PBEsol gives Ir (iridium) [Fm-3m] (uniaxial strain ⊥ (100), zero transverse strain) (remark: past the first instability in r2SCAN) a true stress σ at a tensile strain of 30% of 58.8 GPa. rev-vdW-DF2 predicts that the reaction IrF6* + AlCl3* → IrF5* + AlCl3F* on Al/Ir-terminated IrAl(110) (remark: this method puts whole depositions too far uphill; the surface itself rearranges) has a reaction energy with each species adsorbed separately of -2.39 eV. G₀W₀@r2SCAN + r2SCAN relaxation energies gives As on O's site in Si2ON2 [Cmc21] (remark: the host's gap may be too narrow; not converged with the cell's size; not checked against measurements) a donor level (1+/0) above Ev of 1.94 eV and an acceptor level (0/1−) above Ev of 3.89 eV. PBEsol + Landauer transport predicts that the Σ9 (114)[1-10] symmetric tilt grain boundary in CsCl-type RhAl (remark: the same calculation in r2SCAN missed its lab check on pure metals' clean boundaries) has an AR of 3.55 fΩ m², an average electron reflection coefficient of 62.1 % and a Landauer conductance per unit area of 0.1750 ×10¹⁵ S/m². r2SCAN predicts that an O atom (bonded to 1 In, 1 Ga and 1 Zn; 3.03 Å from the defect) at an O vacancy (charge 0; the missing O was bonded to 1 In and 2 Ga; nearest metals Ga at 1.5 Å, In at 1.9 Å, Ga at 2.7 Å, Zn at 3.2 Å and Zn at 3.3 Å) in low-density amorphous InGaZnO4 (4.75 g/cm³) (remark: not checked against measurements; a learned potential made the glass; with the core hole its sign may differ) has an initial-state O 1s core-level binding energy shift relative to the O average in the defect-free film of 0.25 eV and an initial-state contribution to the O 1s binding energy shift, referenced to the same atom with no defect present of -0.18 eV. r2SCAN+rVV10 predicts that a single Ag adatom on clean TiN(100) (remark: the program warned about an electronic state) has a d(ad–Ti), shortest, most stable site of 2.88 angstrom, a zad − z_top(clean) at the lowest-energy site of 2.40 angstrom, a q_Bader at the most stable adsorption site of -0.39 e and an abs(μ_spin) on the adatom (Hirshfeld, lowest site) of 0.00 Bohr magnetons. r2SCAN predicts that the (O_C–O_C) defect complex in 4H-silicon carbide (4H, q = +2, C site (4 × Si at 1.88–1.90 Å)) has an average net Bader charge of 2 carbon atoms at a distance of 3.0 Å from the defect centre of -2.72 e, a Si Bader charge (one atom, 3.1 Å from the defect center) of 2.80 e, a C Bader charge (one atom, 3.4 Å from the defect center) of -2.74 e, an average net Bader charge of 2 carbon atoms at a distance of 3.6 Å from the defect centre of -2.72 e, a C Bader charge (one atom, 3.7 Å from the defect center) of -2.73 e and a Si Bader charge (one atom, 3.9 Å from the defect center) of 2.13 e. PBEsol predicts that ZrPtAl [P-62c] (after r2SCAN structural relaxation) has a ballistic conductance per unit area across the (0001) plane of 0.495 ×10¹⁵ S/m², a ballistic conductance per unit area across the (10-10) plane of 0.217 ×10¹⁵ S/m², a ballistic conductance per unit area across the (11-20) plane of 0.222 ×10¹⁵ S/m² and a ballistic conductance per unit area across the (10-11) plane of 0.360 ×10¹⁵ S/m². CCSD(T)//ωB97X-D3(BJ) predicts that the gas-phase dissociative ionization e⁻ + SH(OEt) → S(OEt) + H⁺ + 2 e⁻ (remark: not checked against measurements) has a thermochemical onset at 0 K of 16.87 eV. HSE06 gives Ge on Si's site next to interstitial O in alpha-quartz SiO2 [P3221] (charge -1, spin 1/2, about C1 symmetry, nucleus: O with 1 Si at 1.79 Å, 1 Ge at 1.81 Å and 1 O at 2.04 Å, part of the defect, 2.04 Å from the atom with the most spin) a ¹⁷O Fermi contact term of -9.33 MHz, a ¹⁷O dipolar hyperfine coupling T (A∥ = a_iso + 2T) of -81.9 MHz, a ¹⁷O quadrupole coupling constant of 7.30 MHz, an electric field gradient asymmetry parameter of 0.89, a ∫(ρ↑ − ρ↓) dV over the atom's Voronoi cell of 0.476 electrons and a Ns↑ − Ns↓ in the atom's PAW sphere of 0.005 electrons. r2SCAN+rVV10 predicts that the band of the rock of PH2 bonded to Si (one mode per cell) at the reacting site after the step PH3(g) → PH2* + H* (at the two atoms of one dimer (bare Si and bare Si)) on clean Si(001)-2×1 (2.4 nm² cell) (remark: the product may have lower forms) has a harmonic frequency ω of 696 cm⁻¹ and a harmonic freq. (deuterated, H → D) of 513 cm⁻¹. r2SCAN + T-matrix and Boltzmann transport predicts that the point defect Ru_Ga in wurtzite gallium nitride [P63mc] (q = +1, w/o free-carrier scattering, directional avg.) (remark: this method missed its lab check on dopants that give free carriers; the defect's scattering is probably a little low) has a κL at 300 K with 1 × 10¹⁷ defects/cm³ of 240 W m⁻¹ K⁻¹, a κ_lat(300 K) at a defect concentration of 1×10¹⁸ cm⁻³ of 238 W m⁻¹ K⁻¹, a κL at 300 K with 1 × 10¹⁹ defects/cm³ of 217 W m⁻¹ K⁻¹, a phonon thermal conductivity at 300 K and a defect density of 1 × 10²⁰ cm⁻³ of 141 W m⁻¹ K⁻¹ and a lattice thermal conductivity at 300 K for a defect concentration of 1 × 10²¹ cm⁻³ of 62.0 W m⁻¹ K⁻¹. r2SCAN on a learned potential's geometries gives an excess boron atom in a-MoN (mean of the per-cell values) (remark: a learned potential made the glass; too high, as those sites weren't relaxed in DFT) a median energy of its other sites above the most stable of 2.85 eV. r2SCAN + spin-orbit coupling predicts that ZrNi2Al5 [I4/mmm] (remark: not checked against measurements) has a product of bulk resistivity and electron mean free path for current along a, with constant mean free path of 13.4 ×10⁻¹⁶ Ω m², a product of bulk resistivity and electron mean free path for current along c, with constant mean free path of 34.2 ×10⁻¹⁶ Ω m² and a direction-averaged ρ₀λ product (constant mean free path approximation) of 16.8 ×10⁻¹⁶ Ω m². HSE06 predicts that near-interface oxygen vacancy in a-SiO2/a-InGaZnO4 (1.6 Å into the amorphous SiO2 from interface 1, total charge +2, reaction: H in the O vacancy + H on a nearby anion → the vacancy + H2) (remark: one path at one site in one model; an end point may not be fully relaxed; may include a change elsewhere in the stack; more than one step, with one saddle converged; the path dips below its start; not checked against measurements) has a forward energy barrier of 1.07 eV. r2SCAN gives the point defect O_i in Ti2N (dititanium nitride) [P42/mnm] (p(H2O) = p(H2) = 1 bar, assuming no compound formation) (remark: not checked against measurements; beyond the dilute limit, so only a formal value) a log₁₀ solubility of O (O/host atomic ratio) at 100 °C of 24.9, a log₁₀ solubility of O (O/host atomic ratio) at 400 °C of 12.9 and a log₁₀ solubility of O (O/host atomic ratio) at 800 °C of 7.4. HSE06 on r2SCAN geometries gives lead-doped germanium (Fd-3m) with a substitutional dopant concentration of 6.8×10²⁰ cm⁻³ (1.56 at.%) (periodic dopants in the neutral charge state, undoped r2SCAN lattice vectors, spin-orbit effects omitted, bottom of the conduction band taken at L) (remark: not checked against measurements) a shift of the lowest split CBM level upon doping of -0.065 eV, a CB-edge spectral weight in the lowest split level of 7 %, a shift of the second-lowest split CBM level upon doping of -0.001 eV, a spectral weight of the second-lowest level of the split conduction band edge of 74 %, a shift of the third-lowest component of the split CBM relative to the undoped CBM of 0.062 eV and a spectral weight of the third-lowest level into which the conduction band edge splits of 17 %. r2SCAN predicts that an In atom (bonded to 6 O; 2.64 Å from the defect) at interstitial H (charge +1; as a hydroxyl; nearest metals Ga at 2.4 Å, In at 2.6 Å, In at 2.9 Å, In at 3.1 Å and In at 3.3 Å) in amorphous oxide with a metal composition of In:Ga:Zn = 10:1:1 (remark: such values missed their lab check, which had only other elements; a learned potential made the glass; includes a lasting rearrangement of the glass) has a C_Q(¹¹⁵In) of -248 MHz and a quadrupolar asymmetry parameter ηQ of 0.85. r2SCAN gives the point defect La_Ga in GaAl7N8 [Cm] (ordered phase of the alloy) a Bader charge on La for defect charge state q = 0 of 1.79 e. ωB97X-D3(BJ) gives gaseous H2SO4⁻ (doublet, in loosely held pieces, anion of: sulfuric acid) a net Hirshfeld charge on the S atom of 0.33 e and an unpaired spin population on sulfur from Hirshfeld analysis of 0.46. transition-state theory on ωB97M-V//r2SCAN+rVV10 gives the reaction O-H* + GeCl4 → O-GeCl3* + HCl on amorphous Al2O3 with 7.2 OH/nm² (A = 1.11 nm², P = 10 Pa) (remark: not checked against measurements; one patch of a glass that a learned potential made; the slab has a lower form) an activation energy from the local Arrhenius slope for gaseous product desorption at 250 °C of 0.32 eV and a log10(k_des/s⁻¹) of the gaseous product at 250 °C of 11.4. rev-vdW-DF2 gives an ordered monolayer of the carboxylic acid C5H10O2 (R-COOH → RCOO* + ½ H2, R = butyl) on clean Ta(110) (Γ = 5.21 molecules nm⁻², 2/cell) (remark: this kind of calculation missed its lab check; a carboxylate has bent over, and binds through its carbon too) a d_SAM (top uncoated-surface atom to top adsorbate atom, excl. H) of 6.8 angstrom. r2SCAN+rVV10//rev-vdW-DF2 gives the reaction SiIN(CH3)2* → N(CH3)2* + SiI* on Si-terminated C54-TiSi2(111) (remark: the same calculation in rev-vdW-DF2 missed its lab check) an Ea from the adsorbed reactant of 0.59 eV. r2SCAN predicts that an O atom (bonded to 1 In, 1 Ga and 1 Zn; 3.30 Å from the defect) at interstitial H (charge -1; as a hydroxyl; nearest metals Ga at 2.4 Å, In at 2.7 Å, In at 2.9 Å, Zn at 2.9 Å and In at 3.1 Å) in amorphous oxide with a metal composition of In:Ga:Zn = 2:1:1 (remark: not checked against measurements; a learned potential made the glass; the structure isn't a minimum in HSE06; it may ionize in a larger cell; metals trap two of the electrons, and in HSE06 such forms are almost never as stable as charge +1; includes a lasting rearrangement of the glass; without the cell's charged background, about 0.2 eV higher per unit of positive charge; with the core hole its sign may differ) has an initial-state O 1s core-level binding energy shift relative to the O average in the defect-free film of -0.07 eV and an initial-state contribution to the O 1s binding energy shift, referenced to the same atom with no defect present of -0.21 eV. r2SCAN gives an O atom (bonded to 3 In and 1 Zn; 3.18 Å from the defect) at an O vacancy holding two H (charge +2; as one H on metal and a hydroxyl; the missing O was bonded to 1 In and 3 Zn; nearest metals Zn at 1.8 Å, In at 2.0 Å, Zn at 2.4 Å, Zn at 2.4 Å and In at 3.6 Å) in amorphous oxide with a metal composition of In:Ga:Zn = 5:1:6 (remark: such values missed their lab check; a learned potential made the glass; includes a lasting rearrangement of the glass) a ¹⁷O quadrupole coupling C_Q (eQV_zz/h) of 2.30 MHz and a quadrupolar asymmetry parameter ηQ of 0.21. B2GP-PLYP-D3(BJ)//ωB97X-D3(BJ) gives the gas-phase dissociation GeHFCl → GeHF + Cl (remark: not checked against measurements) an energy required to break the bond at T = 0 K of 2.56 eV. DD-PBE0 predicts that O interstitial in amorphous Ga-Zn-O (Ga:Zn = 1:1) (site relaxing to an O–O peroxide dimer in the 0 charge state, with neighbors Ga at 1.88 Å and Zn at 1.99 Å on one end, two Zn at 1.98 and 1.98 Å on the other) (remark: a learned potential made the glass; not checked against measurements, and a related check on crystals missed; one site in one model) has a transition level (0/2−) below Ec of 1.51 eV and a transition level (0/2−) above Ev of 2.31 eV. HSE06+rVV10 on r2SCAN+rVV10 geometries predicts that Bi adatom on freestanding 1H-MoS2 (monolayer) with one Mo atom substituted by Re (adatom at its adsorption site, supercell with 81 sheet atoms) (remark: the spin state depends on the k-mesh) has a highest occupied level relative to vacuum on the atom side of -4.66 eV and an E_LUMO vs. vacuum level on the side with the atom of -4.20 eV. optB88-vdW//rev-vdW-DF2 gives F transfer to the surface (RuF4* → RuF3* + F*) on the Al-terminated RuAl(100) slab with a preadsorbed C layer of 7.4 atoms nm⁻² (1.07 nm² surface supercell) (remark: the same calculation in rev-vdW-DF2 missed its lab check on clean surfaces' barriers; the surface itself rearranges; the layer rearranges into a lower form than its reference; the layer has a lower arrangement that the search missed; the search may have missed a lower arrangement of the layer; further bonds break past the saddle) an Ea,rev (from separately adsorbed products) of 0.57 eV. r2SCAN-D4/SMD//B3LYP-D4 with no outer waters gives the aqueous conversion of [MoO2(H2PO4)(OH)(H2O)2] (distorted octahedral, singlet, ligand bound by 1 phosphoryl O, protonated at phosphoryl O ×2) to [MoO2(H2PO4)(OH)(H2O)] (trigonal bipyramidal, singlet, ligand bound by 1 phosphoryl O, protonated at phosphoryl O ×2) (balanced by liquid water; ligand, in any protonation state: phosphate) (remark: not checked against measurements) a standard Gibbs free energy change at 25 °C of 4.3 kJ mol⁻¹. r2SCAN+rVV10 predicts that the reaction As (adatom) + P (top layer) → As (top layer) + P (adatom) (incorporation of an adatom) on clean InP(110) slab (1.47 nm² surface cell) (remark: its k-points omit Γ, so the gap may be too wide) has a highest occupied level of the slab (with As as an adatom, relative to vacuum) of -5.47 eV, a lowest unoccupied level of the slab (with As as an adatom, relative to vacuum) of -4.41 eV, a highest occupied level of the slab (with As in the top layer, and the P atom that it displaced as an adatom nearby, relative to vacuum) of -5.40 eV and a lowest unoccupied level of the slab (with As in the top layer, and the P atom that it displaced as an adatom nearby, relative to vacuum) of -4.50 eV. PBE0-D3(BJ)/SMD//B3LYP-D4 with no outer waters gives the complexation of aqueous [MoO2(OH)2(H2O)] by C4H6O5 to form [MoO2(C4H4O5)(H2O)2] with loss of H2O (ligand, in any protonation state: L-malate) (remark: not checked against measurements, and ωB97M-V/SMD's mean absolute error on binding constants is 8.1 log units) a log K at 25 °C of 1.4.